* Si3H8* → SiH3SiHSiH3* + H* step on PtSi(011) with Si termination, axes b < a < c, and 5.1 F per nm² preadsorbed, supercell area of 1.58 nm²: harmonic transition-state theory on optB88-vdW//rev-vdW-DF2 (remark: the same calculation in rev-vdW-DF2 missed its lab check on clean surfaces' barriers; it may split as it lands) log10(k_f/s⁻¹) at 200 °C 7.9, log10(k_f/s⁻¹) at 300 °C 8.7, log10(k_f/s⁻¹) at 400 °C 9.3
* CH3OH* dissociation into CH3O* + H* on the Ir(211) surface at an acac coverage of 1.6 nm⁻², 1.82 nm² cell, acac: acetylacetonate: harmonic transition-state theory on rev-vdW-DF2 (remark: this method missed its lab check on clean surfaces' barriers; the layer has a lower arrangement that the search missed; the barrier may be too high, as the path starts above the reactants' lowest state; the search may have missed a lower arrangement of the layer) log10(k_f/s⁻¹) at 200 °C 5.7, log10(k_f/s⁻¹) at 300 °C 7.0, log10(k_f/s⁻¹) at 400 °C 8.0, base-10 logarithm of the per-site reverse rate constant in s⁻¹ at 300 °C and unit coverages 1.5
* reaction Cu(CH3)* → Cu* + CH3* on Al/Cu-terminated η2-CuAl(001) (axes b < c < a): harmonic transition-state theory on optB88-vdW//rev-vdW-DF2 (remark: the same calculation in rev-vdW-DF2 missed its lab check on barriers) log10(k_f/s⁻¹) at 200 °C 7.0, log10(k_f/s⁻¹) at 300 °C 8.1, log10(k_f/s⁻¹) at 400 °C 8.8, base-10 logarithm of the per-site reverse rate constant in s⁻¹ at 300 °C and unit coverages 7.7
* the reaction AlH(CH3)2* → AlH(CH3)* + CH3* on Al-terminated θ-CuAl2(001) precovered with 1.1 iPr-amd per nm², 1.83 nm² cell, iPr-amd: N,N'-diisopropylacetamidinate: harmonic transition-state theory on optB88-vdW//rev-vdW-DF2 (remark: the same calculation in rev-vdW-DF2 missed its lab check on clean surfaces' barriers) log10(k_f/s⁻¹) at 200 °C 8.4, log10(k_f/s⁻¹) at 300 °C 8.8, log10(k_f/s⁻¹) at 400 °C 9.2, base-10 logarithm of the per-site reverse rate constant in s⁻¹ at 300 °C and unit coverages 8.1, log10 of the probability of reaction per impinging gas molecule at 300 °C, provided the layer does not block it 0.0
* the reaction Ru(CH3)(Cp)* → Ru(Cp)* + CH3* on Ru(0001): harmonic transition-state theory on optB88-vdW//rev-vdW-DF2 (remark: the same calculation in rev-vdW-DF2 missed its lab check on barriers; an adsorbate's ring lies on the surface, and has nearly left its metal; the barrier may be far too high, as the top wasn't joined to the reactant; no saddle, as the path falls straight to the products) log10(k_f/s⁻¹) at 200 °C 8.1, log10(k_f/s⁻¹) at 300 °C 8.8, log10(k_f/s⁻¹) at 400 °C 9.3
* H elimination from adsorbed cyclo[C(CHCH2)CHCHCHCH] to cyclo[C(CHCH)CHCHCHCH]* and H* on the NiSi(010) surface terminated by both Ni and Si (axes b < a < c): harmonic transition-state theory on rev-vdW-DF2 (remark: this method missed its lab check on barriers) log10(k_f/s⁻¹) at 200 °C -3.6, log10(k_f/s⁻¹) at 300 °C -0.7, log10(k_f/s⁻¹) at 400 °C 1.3, base-10 logarithm of the per-site reverse rate constant in s⁻¹ at 300 °C and unit coverages 3.5
* HfNBr3* dissociation to HfNBr2* + Br* on the HfN(100) surface exposing both Hf and N: harmonic transition-state theory on r²SCAN+rVV10//rev-vdW-DF2 (remark: the same calculation in rev-vdW-DF2 missed its lab check on barriers) log10(k_f/s⁻¹) at 200 °C 7.0, log10(k_f/s⁻¹) at 300 °C 8.0, log10(k_f/s⁻¹) at 400 °C 8.7, base-10 logarithm of the per-site reverse rate constant in s⁻¹ at 300 °C and unit coverages 10.2
* reaction TiCpCl3* + Si* → TiCpCl2* + SiCl* on Si-terminated C54-TiSi2(111) precovered with 8.8 Si per nm², supercell area of 1.82 nm²: harmonic transition-state theory on r²SCAN+rVV10//rev-vdW-DF2 (remark: the same calculation in rev-vdW-DF2 missed its lab check on clean surfaces' barriers; the saddle has no imaginary mode on a rigid slab; the surface itself rearranges; the search may have missed a lower arrangement of the layer; may be too fast, as any rise to the separated fragments isn't counted) base-10 logarithm of the per-site forward rate constant in s⁻¹ at 200 °C and unit coverages -2.1, base-10 logarithm of the per-site forward rate constant in s⁻¹ at 300 °C and unit coverages 0.2, base-10 logarithm of the per-site forward rate constant in s⁻¹ at 400 °C and unit coverages 1.9
* the reaction AlClF2* → AlF2* + Cl* on Al-terminated NiAl(100): harmonic transition-state theory on rev-vdW-DF2 (remark: this method missed its lab check on barriers) log10(k_f/s⁻¹) at 200 °C 10.2, log10(k_f/s⁻¹) at 300 °C 10.7, log10(k_f/s⁻¹) at 400 °C 11.1, base-10 logarithm of the per-site reverse rate constant in s⁻¹ at 300 °C and unit coverages 10.3, log10 of the reactive sticking probability at 300 °C 0.0
* dissociation of CH3F* into CH3* and F* on the Si-terminated HfSi(210) surface (lattice parameters b < c < a): harmonic transition-state theory on optB88-vdW//rev-vdW-DF2 (remark: the same calculation in rev-vdW-DF2 missed its lab check on barriers; a structure isn't fully relaxed) log10(k_f/s⁻¹) at 200 °C 9.3, log10(k_f/s⁻¹) at 300 °C 10.1, log10(k_f/s⁻¹) at 400 °C 10.7, base-10 logarithm of the per-site reverse rate constant in s⁻¹ at 300 °C and unit coverages -5.1, log10 of the reactive sticking probability at 300 °C -0.1
* the reaction Rh(hfac)(CO)2* + O* → Rh(CO)2* + CF3C(O)2CHC(CF3)O* on Rh(211) precovered with 5.6 O per nm², 1.78 nm² cell, hfac: hexafluoroacetylacetonate: harmonic transition-state theory on rev-vdW-DF2 (remark: this method missed its lab check on clean surfaces' barriers; the layer rearranges into a higher form than its reference, and a lower one may exist; the barrier may be too low, as DFT didn't follow the whole path; DFT didn't follow the whole path; may be too fast, as any rise to the separated fragments isn't counted) base-10 logarithm of the per-site forward rate constant in s⁻¹ at 200 °C and unit coverages 0.4, base-10 logarithm of the per-site forward rate constant in s⁻¹ at 300 °C and unit coverages 2.4, base-10 logarithm of the per-site forward rate constant in s⁻¹ at 400 °C and unit coverages 3.9
* CH3CH(CH3)NCHCH3* dissociation to CH3CH(CH3)NCCH3* + H* on the CoSi2(110) surface exposing both Co and Si: harmonic transition-state theory on r²SCAN+rVV10//rev-vdW-DF2 (remark: the same calculation in rev-vdW-DF2 missed its lab check on barriers) log10(k_f/s⁻¹) at 200 °C 9.9, log10(k_f/s⁻¹) at 300 °C 10.5, log10(k_f/s⁻¹) at 400 °C 10.9, base-10 logarithm of the per-site reverse rate constant in s⁻¹ at 300 °C and unit coverages 7.5, log10 of the reactive sticking probability at 300 °C 0.0
* cleavage of SiHCl3* into SiHCl2* and Cl* on CsCl-structured RuSi(110) with Ru/Si termination and 14.4 preadsorbed Si per nm², supercell area of 0.97 nm²: harmonic transition-state theory on optB88-vdW//rev-vdW-DF2 (remark: the same calculation in rev-vdW-DF2 missed its lab check on clean surfaces' barriers; the surface itself rearranges) log10(k_f/s⁻¹) at 200 °C 4.7, log10(k_f/s⁻¹) at 300 °C 6.0, log10(k_f/s⁻¹) at 400 °C 7.0, base-10 logarithm of the per-site reverse rate constant in s⁻¹ at 300 °C and unit coverages 0.2, log10 of the reactive sticking probability at 300 °C -5.7
* Ir(CH2CHCH)* → Ir* + CH2CHCH* on the Al/Ir-terminated IrAl(110) surface with 5.9 Al(CH3) nm⁻² preadsorbed, supercell area of 1.02 nm²: harmonic transition-state theory on RPBE//rev-vdW-DF2 (remark: the layer rearranges into a higher form than its reference, and a lower one may exist; an adsorbed state may be short-lived; the saddle is mainly another motion than the bond's breaking) log10(k_f/s⁻¹) at 200 °C -7.4, log10(k_f/s⁻¹) at 300 °C -3.7, log10(k_f/s⁻¹) at 400 °C -1.0
* reaction MoCp(CO)2(NO)* → MoCp(CO)2* + NO* on Mo(321) precovered with 1.8 (Cp) per nm², supercell area of 1.67 nm²: harmonic transition-state theory on r²SCAN+rVV10//rev-vdW-DF2 (remark: the same calculation in rev-vdW-DF2 missed its lab check on clean surfaces' barriers; an adsorbed state may be short-lived; the saddle has no imaginary mode on a rigid slab; may be too fast, as any rise to the separated fragments isn't counted) log10(k_f/s⁻¹) at 200 °C 1.7, log10(k_f/s⁻¹) at 300 °C 3.6, log10(k_f/s⁻¹) at 400 °C 5.0
* the reaction SiF2I* → SiF2* + I* on Mo/Si-terminated tetragonal MoSi2(110): harmonic transition-state theory on RPBE//rev-vdW-DF2 (remark: no saddle, and the path may rise further) log10(k_f/s⁻¹) at 200 °C 12.0, log10(k_f/s⁻¹) at 300 °C 12.1, log10(k_f/s⁻¹) at 400 °C 12.1, base-10 logarithm of the per-site reverse rate constant in s⁻¹ at 300 °C and unit coverages 12.5
* CH3CH(CH3)OH(ads) → CH3C(CH3)OH(ads) + H(ads) on the Pt(111) surface: harmonic transition-state theory on r²SCAN+rVV10//rev-vdW-DF2 (remark: the same calculation in rev-vdW-DF2 missed its lab check on barriers; further bonds break past the saddle) log10(k_f/s⁻¹) at 200 °C 9.3, log10(k_f/s⁻¹) at 300 °C 10.0, log10(k_f/s⁻¹) at 400 °C 10.5, base-10 logarithm of the per-site reverse rate constant in s⁻¹ at 300 °C and unit coverages 5.7, log10 of the reactive sticking probability at 300 °C 0.0
* reaction Zr(CH3O)(MeCp)2(CH3)* → Zr(CH3O)(MeCp)2* + CH3* on Al-terminated D023-ZrAl3(110): harmonic transition-state theory on rev-vdW-DF2 (remark: this method missed its lab check on barriers) log10(k_f/s⁻¹) at 200 °C 8.7, log10(k_f/s⁻¹) at 300 °C 9.4, log10(k_f/s⁻¹) at 400 °C 10.0, base-10 logarithm of the per-site reverse rate constant in s⁻¹ at 300 °C and unit coverages 1.5, log10 of the reactive sticking probability at 300 °C -0.2
* reaction Ti(HN(CH3)2)(N(CH3)2)Cp(NH)* → Ti(N(CH3)2)Cp(NH)* + HN(CH3)2* on N/Ti-terminated TiN(100): harmonic transition-state theory on RPBE//rev-vdW-DF2 log10(k_f/s⁻¹) at 200 °C 13.0, log10(k_f/s⁻¹) at 300 °C 13.1, log10(k_f/s⁻¹) at 400 °C 13.1, base-10 logarithm of the per-site reverse rate constant in s⁻¹ at 300 °C and unit coverages 0.4
* CH2C(O)CHCCH* dissociation to CH2C(O)CHCC* + H* on the RuAl(110) surface exposing both Al and Ru: harmonic transition-state theory on r²SCAN+rVV10//rev-vdW-DF2 (remark: the same calculation in rev-vdW-DF2 missed its lab check on barriers; the slab's lower magnetic state isn't used) log10(k_f/s⁻¹) at 200 °C 9.5, log10(k_f/s⁻¹) at 300 °C 10.1, log10(k_f/s⁻¹) at 400 °C 10.6, base-10 logarithm of the per-site reverse rate constant in s⁻¹ at 300 °C and unit coverages 6.5
* reaction Ni(PF3)* → Ni* + PF3* on Ni-terminated δ-Ni2Si(100) (axes b < a < c) precovered with 8.6 SiCl per nm², supercell area of 1.05 nm²: harmonic transition-state theory on optB88-vdW//rev-vdW-DF2 (remark: the same calculation in rev-vdW-DF2 missed its lab check on clean surfaces' barriers; the layer rearranges into a higher form than its reference, and a lower one may exist; the layer has a lower arrangement that the search missed) log10(k_f/s⁻¹) at 200 °C 10.9, log10(k_f/s⁻¹) at 300 °C 11.4, log10(k_f/s⁻¹) at 400 °C 11.7
* the reaction cyclo[CH(SiI2)CHCHCHCH]* → cyclo[CH(SiI)CHCHCHCH]* + I* on Si/Ti-terminated Ti5Si3(0001): harmonic transition-state theory on optB88-vdW//rev-vdW-DF2 (remark: the same calculation in rev-vdW-DF2 missed its lab check on barriers; the surface itself rearranges; the program warned about an electronic state) log10(k_f/s⁻¹) at 200 °C 6.7, log10(k_f/s⁻¹) at 300 °C 7.7, log10(k_f/s⁻¹) at 400 °C 8.5